Calculated properties

Q: What does DFT (PBEsol) give for the band of the skeletal bend at Si bonded to C and three O (mixed with the antisymmetric Si-O stretch of O bonded to C and Si; one mode per cell) at the reacting site after the step O-H* + Si(nPr)(OMe)3 → O-Si(nPr)(OMe)2* + MeOH on amorphous SiO2 with 4.1 OH per nm² (1.5 nm² cell) (remark: not checked against measurements; one small patch, and a learned potential made the glass; the product may have lower forms; rough, from few k-points)?
A: The in-plane IR intensity per cell (x + y) is 170 km/mol.

Task: estimate the DFT (r2SCAN) result for an O atom (bonded to 1 In and 2 Ga; to 1 In, 2 Ga and 1 Zn without the defect; 3.48 Å from the defect) at interstitial H (charge +1; as a hydroxyl; nearest metals In at 2.4 Å, Ga at 2.5 Å, Ga at 2.6 Å, Ga at 2.8 Å and Ga at 3.0 Å) in amorphous In-Ga-Zn-O (In:Ga:Zn = 1:4:1) (remark: such values missed their lab check; a learned potential made the glass).
Answer: electric quadrupole coupling constant C_Q of the O-17 nucleus 5.50 MHz and EFG asymmetry parameter η 0.08